Calculated properties

Q: What does r²SCAN+rVV10 give for GaWO6H3 (#173)?
A: The E_f is -1.73 eV/atom.

Task: estimate the r2SCAN result for Hg4B6O13 (#217).
Answer: magnetic moment 0.00 μ_B/atom

Task: estimate the r2SCAN result for the (01-12) facet of AlZn3Mg12Se16 (#160).
Answer: surface energy per unit area 0.49 J/m²

Q: What does r2SCAN give for HgLa2O2 (#139)?
A: The compression modulus is 63 GPa.

Task: estimate the r2SCAN result for Sr4SnSe2S3 (R-3m).
Answer: compression modulus 51 GPa

Q: What does r2SCAN give for the (1 1 0) facet of Heusler InTiPd2?
A: The WF is 4.34 eV.

Task: estimate the r2SCAN result for the (01-12) facet of CoNi3O6 (#146) (slab: large).
Answer: DFT-r2SCAN adsorption energy of atomic fluorine 0.44 eV

Task: estimate the r2SCAN result for Th2PtN2 (#164).
Answer: shear modulus 50 GPa and Young's modulus 133 GPa

Q: What does HSEsol give for Ba6Bi6ICl29 (C2)?
A: The theoretical energy band gap is 3.04 eV.

Task: estimate the r²SCANh result for LaNb2O6 (Pmma).
Answer: calculated density 5.65 g/cm^3 and formation energy with respect to competing phases 43 meV atom⁻¹

Q: What does r2SCAN give for the (001) surface of Cu2NiSi (P21/m) (no spin)?
A: The surface energy per unit area is 1.33 J/m².

Task: estimate the r2SCAN result for CaBe2Ge2-type Co2ThP2 (remark: the magnetic order is undecided).
Answer: magnetic moment 0.00 μ_B/atom

Task: estimate the r²SCAN+U result for the (1 0 0) facet of Mn5O8 (#12) (on: cation).
Answer: E_ads(H2O) on a metal or metalloid ion -0.95 eV, E_ads(NH3) on a metal or metalloid ion -1.01 eV and ΔΔE_ads(H2O − NH3) at a metal/metalloid ion site 0.06 eV

Q: What does r2SCAN give for FeMn2N3 (#164)?
A: The E_f is -0.40 eV/atom.

Task: estimate the r2SCAN result for L12 Ni3Pt (Pm-3m) (elements: metals).
Answer: lowest antisite pair formation energy 0.29 eV

Q: What does HSE06 give for BeZnO2 (#92)?
A: The magnetic moment is 0.00 μ_B/atom.